Calculated properties

crystal	space group	case	functional	remark	result
the gas-phase reaction PH2(NHtBu) → PH2(NH2) + Me2C=CH2	-	-	ωB97M(2)//PBE0-D3(BJ)	not checked against measurements	ΔH‡ (298 K), one step 298.8 kJ/mol
amorphous In-Ga-Zn oxide (In:Ga:Zn = 2:2:1)	-	In atom (bonded to 5 O; 3.54 Å from the defect) at interstitial H (charge +1; as a hydroxyl; nearest metals Ga at 2.4 Å, Zn at 2.6 Å, In at 2.7 Å, Ga at 2.8 Å and In at 2.9 Å)	DFT (r2SCAN)	not checked against measurements; a learned potential made the glass; without the cell's charged background, about 0.2 eV higher per unit of positive charge; with the core hole its sign may differ	ΔE_B(In 1s, initial state) with respect to the pristine-film In average 0.26 eV; In 1s BE shift (initial state only, same atom, defective minus pristine) -0.06 eV
Ti5Si3	P63/mcm	dissolved W, rich limits set by the pure elements or spontaneous vacancies, ignoring other compounds	RPBE on r2SCAN geometries	the same calculation in r2SCAN missed its lab check	equilibrium activation energy Q for diffusion via Ti vacancies in the Ti-rich limit, measured from its lowest-energy site 5.53 eV; activation energy for Ti-vacancy-mediated diffusion at equilibrium under Si-rich conditions, referenced to the most stable site 4.33 eV
a-SiO2 with a surface OH coverage of 4.1 per nm²	-	reaction [C2F3O2]* + Ru(EtCp)2 → EtCp* + [C2F3O2]Ru(EtCp) (Ru(EtCp)2 = bis(ethylcyclopentadienyl)ruthenium) at a full inhibitor layer of CF3COOH (bound by CF3COOH + OH* → C2O2F3* + H2O; 3.4 per nm²), 1.45 nm² cell, gas at 10 Pa	transition-state theory on optB88-vdW//r2SCAN+rVV10	not checked against measurements; crowded by its periodic images; from a constrained structure, not a true saddle; one patch of a glass that a learned potential made; the slab has a lower form; with estimated vibrations	base-10 logarithm of the per-site net rate in s⁻¹ at 150 °C, assuming no competing reactions -30.7; base-10 logarithm of the per-site net rate in s⁻¹ at 250 °C, assuming no competing reactions -25.5; base-10 logarithm of the per-site net rate in s⁻¹ at 350 °C, assuming no competing reactions -21.9
SiMe3(OMe) adsorbed on amorphous Si2N2O with 1.7 NH2, 3.4 OH and 3.4 NH per nm²	-	coverage 0.85 per nm², intact	r2SCAN+rVV10	one small patch, and a learned potential made the glass; the surface is metastable, as it has a lower form	shortest H-bond distance r(H···O), surface-donated 1.85 Å; largest Δr(Si–O) upon adsorption 0.025 Å; largest Δr(C–O) upon adsorption 0.017 Å
a-Si3N4 with an areal density of 4.3 per nm² for NH2 and 4.3 per nm² for NH	-	reaction [C5H7O2]* + Ru(EtCp)(dmpd) → dmpd* + [C5H7O2]Ru(EtCp) (Ru(EtCp)(dmpd) = (2,4-dimethylpentadienyl)(ethylcyclopentadienyl)ruthenium) at a full inhibitor layer of acetylacetone (enol) (bound by Hacac + NH2* → C5H7O2* + NH3; 3.4 per nm²), less one molecule per cell,, 1.16 nm² cell, gas at 10 Pa	transition-state theory on rev-vdW-DF2//r2SCAN+rVV10	not checked against measurements; crowded by its periodic images; from a constrained structure, not a true saddle; its edge-sharing tetrahedra may be unusually reactive; one patch of a glass that a learned potential made; the slab has a lower form; with estimated vibrations	log10(k/s⁻¹) from the adsorbed state at 250 °C -53.6
appearance of F⁺ from gaseous BFI under electron impact (co-products: BI + 2 e⁻)	-	-	CCSD(T)//ωB97X-D3(BJ)	not checked against measurements	thermodynamic threshold (T = 0 K) 22.83 eV
Si(111), with one CH3 on each top Si atom	-	etch step (*Si)3Si(CH3) + H2O(g) → (*Si)3Si(OH) + CH4(g) (H2O replacing CH3), 1.15 nm² cell	HSE06-D3(BJ)//r2SCAN+rVV10	not checked against measurements	pre-reaction adsorption energy, negative for a bound state -0.10 eV; reaction energy from the separated reactants to the separated products -0.81 eV; ΔE from separated reactants to adsorbed products, prior to desorption -0.94 eV; desorption energy of the volatile product 0.13 eV
ZnInGaO4 (indium gallium zinc oxide)	R3m, No. 160	H_i defect, ordered model, charge +1	DFT (r2SCAN)	-	d(H–O) to the closest O atom 0.97 Å; hydrogen–zinc distance for the 3 closest zinc neighbors 2.23 Å; distance from H to each of its 2nd to 4th closest O neighbours 2.23 Å; d(H–In) to the closest In atom 2.38 Å
Pca2_1 Hf0.5Zr0.5O2 (011) slab in vacuum (7 cation layers)	-	polar axis c, Hf and Zr in alternate planes, bare	HSE06 on r2SCAN+rVV10 geometries	not checked against measurements; it may have no barrier to the lower form; only metastable	vacuum level offset ΔE_vac (positive polar face minus negative polar face) -1.97 eV
HCOOH* → HCOO* + H* on ethylbenzene-precovered Mo(110) (1.7 molecules/nm²)	-	1.75 nm² cell, PhEt: ethylbenzene	harmonic transition-state theory on rev-vdW-DF2	this method missed its lab check on clean surfaces' barriers; the search may have missed a lower arrangement of the layer	log10 k_f(200 °C) in s⁻¹ 8.8; log10 k_f(300 °C) in s⁻¹ 9.5; log10 k_f(400 °C) in s⁻¹ 10.1; log10 of the reverse rate constant in s⁻¹ at 300 °C, per site at unit coverages -2.2
clean W(110) surface	-	H2O adsorbed on a full inhibitor layer of butylphosphonic acid (bound by BuPO3H2 → PC4H10O3* + ½ H2; 5.4 per nm²), 1.48 nm² cell	optB88-vdW//r2SCAN+rVV10	r2SCAN+rVV10 missed its lab check on layers' densities and losses	adsorption energy for molecular (undissociated) adsorption, negative if favourable -0.17 eV